Formula; Space group; Theory; Result
Hf3GeO8; P-43m, #215; r²SCAN; "rigidity modulus 99.2 GPa; E 263 GPa; Poisson's ratio (μ) 0.32; crystal density 9.57 g/cm³; incompressibility K 248 GPa; universal anisotropic index 0.17"
InZn5Sc6; Immm, #71; r²SCAN; volume 19.1 Å³/atom